1. AgGa2BiSe2 [I-4m2]: r2SCAN meta-GGA density 6.205 g/cm³, mean distance to the nearest neighbour 2.563 Å, lattice constant a 4.215 Å, lattice constant c 18.50 Å, mean distance from the Bi site to its 4 nearest neighbours 2.679 Å
2. IrLiCs2Cl6 [#164]: r2SCAN meta-GGA density 4.104 g/cm³, mean distance to the nearest neighbour 2.635 Å, lattice constant a 7.228 Å, lattice constant c 6.061 Å, mean distance from the Li site to its 6 nearest neighbours 2.531 Å
3. Rh2CaGe2 [#139]: r2SCAN meta-GGA density 7.274 g/cm³, mean distance to the nearest neighbour 2.592 Å, lattice constant a 4.143 Å, lattice constant c 10.40 Å, mean distance from the Rh site to its 4 nearest neighbours 2.437 Å
4. V2TiCN2 [#8]: GGA-PBEsol density 5.860 g/cm³, mean distance to the nearest neighbour 2.044 Å, lattice constant a 7.164 Å, lattice constant b 2.798 Å, lattice constant c 5.525 Å, β of the conventional cell 103.8 °
5. Ni2GeSb [P-6m2]: r2SCAN meta-GGA density 8.379 g/cm³, mean distance to the nearest neighbour 2.461 Å, lattice constant a 3.776 Å, lattice constant c 5.004 Å, mean distance from the Ge site to its 6 nearest neighbours 2.490 Å
6. Fe2NiSi [Imm2]: r2SCAN meta-GGA density 7.412 g/cm³, mean distance to the nearest neighbour 2.435 Å, mean distance from Ni to its 8 nearest neighbours 2.435 Å
7. SnZnCuBa [#160]: r2SCAN meta-GGA density 6.131 g/cm³, mean distance to the nearest neighbour 2.818 Å, lattice constant a 4.508 Å, lattice constant c 17.77 Å, mean distance from the Sn site to its 6 nearest neighbours 2.708 Å
8. Al4BNPAs3 [Cm]: r2SCAN meta-GGA density 3.579 g/cm³, mean distance to the nearest neighbour 2.122 Å, lattice constant a 12.30 Å, lattice constant b 3.767 Å, lattice constant c 9.067 Å, β of the conventional cell 120.9 °
9. ordered InAs0.25Sb0.75 [#160]: r2SCAN meta-GGA density 5.570 g/cm³, mean distance to the nearest neighbour 2.763 Å, lattice constant a 4.560 Å, lattice constant c 44.67 Å, mean distance from the In site to its 4 nearest neighbours 2.793 Å
10. ordered Na0.6Li0.4I [#44]: r2SCAN meta-GGA density 3.494 g/cm³, mean distance to the nearest neighbour 2.943 Å, lattice constant a 4.227 Å, lattice constant b 21.41 Å, lattice constant c 7.536 Å, mean distance from the Na site to its 8 nearest neighbours 3.499 Å
11. Ni2PdW [#119]: r2SCAN meta-GGA density 13.34 g/cm³, mean distance to the nearest neighbour 2.560 Å, lattice constant a 3.620 Å, lattice constant c 7.747 Å, mean distance from the Pd site to its 12 nearest neighbours 2.621 Å
12. GaCdPSe [#160]: r2SCAN meta-GGA density 5.051 g/cm³, mean distance to the nearest neighbour 2.450 Å, lattice constant a 4.012 Å, lattice constant c 20.66 Å, mean distance from the Ga site to its 4 nearest neighbours 2.424 Å
13. Ru5CoAl6 [P4/mmm]: r2SCAN meta-GGA density 7.744 g/cm³, mean distance to the nearest neighbour 2.559 Å, lattice constant a 2.962 Å, lattice constant c 17.75 Å, mean distance from the Co site to its 14 nearest neighbours 2.696 Å
14. ZnNiF4 [#82]: GGA-PBEsol density 3.208 g/cm³, mean distance to the nearest neighbour 1.892 Å, lattice constant a 6.013 Å, lattice constant c 5.729 Å, mean distance from the Ni site to its 4 nearest neighbours 1.889 Å
15. MoPtNi2 [I4/mmm]: r2SCAN meta-GGA density 13.18 g/cm³, mean distance to the nearest neighbour 2.622 Å, lattice constant a 3.743 Å, lattice constant c 7.346 Å, shortest distance from Pt to another atom 2.622 Å
16. NbHf [#11]: r2SCAN meta-GGA density 11.24 g/cm³, mean distance to the nearest neighbour 2.858 Å, lattice constant a 3.021 Å, lattice constant b 4.685 Å, lattice constant c 5.813 Å, β of the conventional cell 103.0 °
17. germanium monoselenide (GeSe) [#63]: r²SCAN+rVV10 density 4.802 g/cm³, mean distance to the nearest neighbour 2.381 Å, lattice constant a 3.615 Å, lattice constant c 4.168 Å, mean distance from the Ge site to its 4 nearest neighbours 2.433 Å; vs experimental value: GeSe (orthorhombic, Pnma): density = 5.6 g/cm³ (298 K)
18. In3B2As5 [R3m]: r2SCAN meta-GGA density 5.491 g/cm³, mean distance to the nearest neighbour 2.333 Å, lattice constant a 3.953 Å, lattice constant c 49.66 Å, mean distance from the In site to its 4 nearest neighbours 2.561 Å
19. Zr2CN [#141]: r2SCAN meta-GGA density 6.887 g/cm³, mean distance to the nearest neighbour 2.314 Å, lattice constant a 4.643 Å, lattice constant c 9.326 Å, mean distance from the Zr site to its 6 nearest neighbours 2.325 Å
20. In2AsSb [R-3m]: GGA-PBEsol density 7.069 g/cm³, mean distance to the nearest neighbour 2.878 Å, lattice constant a 4.053 Å, lattice constant c 21.12 Å, mean distance from the In site to its 6 nearest neighbours 2.932 Å
21. Ti3Mo5 [Im-3m]: r2SCAN meta-GGA density 8.297 g/cm³, mean distance to the nearest neighbour 2.726 Å, lattice constant a 6.295 Å, mean distance from the Ti site to its 8 nearest neighbours 2.726 Å
22. Sn2C [#119]: r2SCAN meta-GGA density 6.302 g/cm³, mean distance to the nearest neighbour 2.362 Å, lattice constant a 3.487 Å, lattice constant c 21.62 Å, mean distance from the Sn site to its first shell of neighbours 2.550 Å
23. Ru3W [#221]: r2SCAN meta-GGA density 14.36 g/cm³, mean distance to the nearest neighbour 2.710 Å, lattice constant a 3.833 Å, shortest distance from W to another atom 2.710 Å
24. TiNbMoCu [F-43m]: r2SCAN meta-GGA density 8.031 g/cm³, mean distance to the nearest neighbour 2.722 Å, lattice constant a 6.286 Å, mean distance from the Cu site to its 8 nearest neighbours 2.722 Å
25. Al3Cu4Mo [#123]: r2SCAN meta-GGA density 6.840 g/cm³, mean distance to the nearest neighbour 2.555 Å, lattice constant a 3.965 Å, lattice constant c 6.655 Å, mean distance from the Cu site to its 8 nearest neighbours 2.590 Å
26. ordered ZrTe0.75Se0.25 [#107]: r²SCAN+D3(BJ) density 7.134 g/cm³, mean distance to the nearest neighbour 2.849 Å, lattice constant a 5.290 Å, lattice constant c 13.75 Å, mean distance from Te to its 5 nearest neighbours 2.947 Å, mean distance from Se to its 5 nearest neighbours 2.792 Å
27. Cs2KIn2I5 [C2/m]: GGA-PBEsol density 4.204 g/cm³, mean distance to the nearest neighbour 3.467 Å, lattice constant a 17.12 Å, lattice constant b 5.055 Å, lattice constant c 12.22 Å, β of the conventional cell 119.1 °
28. GaInZnGeN4 [#6]: r2SCAN meta-GGA density 6.330 g/cm³, mean distance to the nearest neighbour 1.909 Å, lattice constant a 4.611 Å, lattice constant b 3.249 Å, lattice constant c 6.629 Å, β of the conventional cell 90.19 °
29. ordered K2S0.5Se0.5 [#12]: rVV10 density 2.466 g/cm³, mean distance to the nearest neighbour 3.040 Å, lattice constant a 10.48 Å, lattice constant b 4.360 Å, lattice constant c 8.722 Å, β of the conventional cell 115.3 °
30. BiLiCa [#139]: r2SCAN meta-GGA density 5.083 g/cm³, mean distance to the nearest neighbour 3.126 Å, lattice constant a 4.500 Å, lattice constant c 16.52 Å, mean distance from the Li site to its 12 nearest neighbours 3.294 Å
31. hafnium(IV) nitride (Hf3N4) [#166]: r2SCAN meta-GGA density 11.80 g/cm³, mean distance to the nearest neighbour 2.123 Å, lattice constant a 3.386 Å, mean distance from the Hf site to its first shell of neighbours 2.156 Å; vs experimental value: Hf3N4 (cubic (c-Hf3N4), I-43d): density = 13.06 g/cm³
32. In7PAs5Sb [#160]: r2SCAN meta-GGA density 5.440 g/cm³, mean distance to the nearest neighbour 2.639 Å, lattice constant a 4.343 Å, lattice constant c 74.60 Å, mean distance from the In site to its 4 nearest neighbours 2.663 Å